Computed values

HSE06-D3(BJ)//r2SCAN+rVV10 with a ωB97M-V cluster correction predicts that the reaction O-MoCl4* + H2 → O-MoHCl3* + HCl (co-reactant's ligand exchange; following O-H* + MoCl5 → O-MoCl4* + HCl; the grafted Mo is bonded to one O of the surface) on α-cristobalite SiO₂(101) with single silanols (one OH per surface Si) at 4.9 per nm² (1.63 nm² surface cell) (remark: r2SCAN+rVV10 missed its lab check on barriers) has an overall energy barrier including desorption (largest rise from any state to a later one) of 0.69 eV.